F-terminated m-HfO$_{2}$($\bar{1}$11) (18.3 F nm⁻²), surface F atom (bonded to Hf; 0.5 Å below the adsorbate-free surface's top heavy atom) beside intact adsorbed acetic acid, coverage 0.76 per nm² | r2SCAN+rVV10 (remark: the surface is metastable, as it has a lower form; a bond of the surface opens) | fluorine–hafnium bond length: 1.91 Å